Calculated properties

PbSnSeTe (space group No. 160), neutral lead-on-tin antisite, 28 atoms per supercell, pure elements as reference by PET-OMat-S (machine-learned potential) → defect formation energy -0.2 eV
Zn6S2Se3Te (space group No. 6), neutral zinc vacancy defect (site 1 of 6), 24 atoms per supercell, pure elements as reference by DFT-LDA (remark: doubtful: it includes the strain energy of another functional's geometry) → defect formation energy 2.8 eV
Zr3S2Se4 (space group No. 164), neutral selenium-on-zirconium antisite (next to 6 Se), 36 atoms per supercell, pure elements as reference by SevenNet-l3i5+D3(BJ) (machine-learned potential) → defect formation energy 4.7 eV
HgP4 (space group No. 14), neutral phosphorus-on-mercury antisite, 40-atom supercell, P-rich conditions by r2SCAN meta-GGA → defect formation energy 1.8 eV